Q: What does r2SCAN+SOC give for neutral boron in an interstitial position in La2RuSi (R3m) (28-atom supercell, referenced to the pure elements) (remark: doubtful: it includes the strain energy of another functional's geometry)?
A: The formation energy is 0.77 eV.